Calculated properties

HSE06 run on Al2Te3 in P31 finished: calculated direct gap Eg^dir = 2.25 eV, bandgap calculated with spin–orbit coupling (SOC) = 1.96 eV, density = 4.49 g/cm3, E_hull (compound itself excluded from the hull) = 20 meV/atom; vs observed: Al2Te3 (hexagonal, P63mc): density 4.5 g/cm³; Al2Te3 (phase not stated): band gap 2.4 eV; Al2Te3 (wurtzite, P63mc): optical gap 2.2 eV (300 K)
r2SCAN+rVV10 run on ordered Cs₀.₅Na₀.₅GaSb₃.₅As₀.₅ in Pmn2₁ finished: calculated direct gap Eg^dir = 0.60 eV
HSE06 run on CdSr₂H₄F₂ in I4/mmm finished: calculated direct gap Eg^dir = 3.99 eV
HSE06 run on B1 BaO finished: calculated direct gap Eg^dir = 3.32 eV, bandgap calculated with spin–orbit coupling (SOC) = 3.28 eV; vs observed: smallest direct gap 3.98 eV (NaCl type, single crystal, 2 K, direct gap at X point), band gap 4.2 eV (single crystal)
r2SCAN+U run on Co₂CaSb₂O₈ in Cmc2₁ finished: calculated direct gap Eg^dir = 1.67 eV
HSE06 run on RhAlO₃ in P6₃/mmc finished: calculated direct gap Eg^dir = 3.87 eV
HSE06 run on Al₂GeTe in P-4m2 finished: calculated direct gap Eg^dir = 1.80 eV
HSE06 run on BeZnSi₂N₄ in I-4 finished: calculated direct gap Eg^dir = 4.97 eV, density = 4.18 g/cm3, E_hull (compound itself excluded from the hull) = 58 meV/atom
HSE06 run on HgMg₂Te₃ in Cc finished: calculated direct gap Eg^dir = 2.07 eV
HSE06 run on beta-As₂Te₃ in R-3m finished: calculated direct gap Eg^dir = 0.60 eV; vs observed: As2Te3 (C2/m): band gap 1.0 eV (298 K)
r2SCAN+U run on murdochite (Cu₆PbO₈) finished: calculated direct gap Eg^dir = 0.95 eV
HSE06 run on Ge4Se3S in R3m finished: calculated direct gap Eg^dir = 0.52 eV
HSE06 run on CrCuSe₂ in R3m finished: calculated direct gap Eg^dir = 1.72 eV
r2SCAN+U run on VTiO₃ in R3c finished: calculated direct gap Eg^dir = 1.11 eV
HSE06 run on BeGeAs2 in I-42d finished: calculated direct gap Eg^dir = 1.69 eV
HSE06 run on LuLiF₄ in P-42c finished: calculated direct gap Eg^dir = 9.66 eV; vs observed: LuLiF4 (scheelite, I41/a): band gap 11.0 eV